First-principles data

Crystal & Space group & System & Functional & Remark & Workfunction [eV] \\
\hline
orthorhombic Au1 Sb2 Sn1 & Cmmm, No. 65 & (100) face, 11.8 Å thick film & PBEsol+D3 & - & 4.14 \\
SnGeTe3 & Ima2 & (010) surface, 6.3 Å film & hybrid DFT (HSE06) & - & 5.05 \\
monoclinic Nb1 Ta10 & C2/m, No. 12 & (001) face, 7.1 Å thick film & rev-vdW-DF2 & - & 4.04 \\
Pd2PtSn2 & Cmc21 & (100) surface, 8.6 Å film & DFT (r2SCAN) & - & 4.61 \\
monoclinic Li8 Pb3 & C2/m, No. 12 & (110) face, 8.1 Å thick film & r²SCAN+rVV10+SOC & - & 3.70 \\
TaV2N & C2/m & (001) surface, 11.3 Å film & HLE17 & doubtful & 3.73 \\
hexagonal Ge1 In1 N2 Zr4 & P$\bar{6}$m2, No. 187 & (11$\bar{2}$0) face, 6.5 Å thick film & hybrid DFT (HSE06) & - & 3.32 \\
tetragonal B2 Co2 Mg1 & I4/mmm, No. 139 & (100) face, 6.9 Å thick film & hybrid DFT (HSE06) & - & 4.36 \\
TiV2Ru & F-43m & (110) surface, 6.4 Å film & r²SCAN+SOC & - & 4.59 \\
orthorhombic Al1 Ni1 Rh1 Y2 & Imm2, No. 44 & (100) face, 8.2 Å thick film & mBEEF & - & 3.54 \\
WCo2Pt & I-4m2 & (100) surface, 7.3 Å film & DFT (r2SCAN) & - & 4.90 \\
rhombohedral Mo1 Ni2 Si3 & R3m, No. 160 & (11$\bar{2}$0) face, 5.6 Å thick film & DFT (PBEsol) & - & 4.59 \\
Hf2SiAsTe2 & - & sheet & hybrid DFT (HSE06) & - & 4.29 \\
ZrTaC & C2/m & (110) surface, 12.1 Å film & DFT (PBEsol) & - & 3.07 \\
tetragonal Hf3 Ni1 Ru2 & P4/mmm, No. 123 & (110) face, 6.8 Å thick film & optPBE-vdW & - & 4.38 \\
orthorhombic Ga2 Ta3 Zr1 & Fmm2, No. 42 & (110) face, 6.7 Å thick film & AM05 & - & 3.73 \\
rhombohedral Mg3 Rh4 Ti1 & R$\bar{3}$m, No. 166 & (11$\bar{2}$0) face, 6.5 Å thick film & DFT (PBEsol) & - & 4.40 \\
V11Ru & Immm & (001) surface, 18.7 Å film & DFT (PBEsol) & - & 4.85 \\
tetragonal Au2 Nb1 & I4/mmm, No. 139 & (001) face, 12.1 Å thick film & DFT (PBEsol) & - & 4.50 \\
hexagonal B1 Pt2 & P6$_{3}$/mmc, No. 194 & (10$\bar{1}$1) face, 4.9 Å thick film & DFT (PBEsol) & - & 5.58 \\
rhombohedral Co1 Cu1 & R$\bar{3}$m, No. 166 & (10$\bar{1}$1) face, 8.5 Å thick film & DFT (r2SCAN) & - & 4.76 \\
Mn1 Ta1 & - & (110)-oriented slab, ~13 Å thick, outermost Mn replaced by Co & DFT (PBEsol) & - & 4.41 \\
cubic Ge1 Li1 Pd1 Sc1 & F$\bar{4}$3m, No. 216 & (110) face, 6.6 Å thick film & TPSS & - & 2.84 \\
tetragonal Ga2 Ni5 Sb1 & I4/mmm, No. 139 & (100) face, 9.3 Å thick film & rev-vdW-DF2 & - & 4.89 \\
LiO2 & Pa-3 & (001) surface, 4.8 Å film & HISS & - & 6.03 \\
orthorhombic C3 Fe1 La3 & Cmcm, No. 63 & (001) face, 13.6 Å thick film & HSE03 & doubtful & 2.97 \\
rhombohedral In1 Mg5 & R32, No. 155 & (10$\bar{1}$0) face, 6.3 Å thick film & DFT (r2SCAN) & - & 3.55 \\
Hf4MnRh3 & P4/mmm & (110) surface, 4.5 Å film & DFT (r2SCAN) & doubtful & 3.97 \\
tetragonal Mo2 Rh1 V3 & P4/mmm, No. 123 & (101) face, 8.6 Å thick film & DFT (LDA) & - & 3.47 \\
monoclinic S3 Se1 Ta1 W1 & Cm, No. 8 & atomically thin sheet, layer count 1 & vdW-DF-cx & doubtful & 5.89 \\
orthorhombic Cu1 Ir1 Mg3 & Cmcm, No. 63 & (100) face, 8.9 Å thick film & DFT (r2SCAN) & - & 3.74 \\
Sc2CF2 & - & neutral Sc vacancy in a sheet, 35-atom cell & DFT (PBEsol) & doubtful & 5.71 \\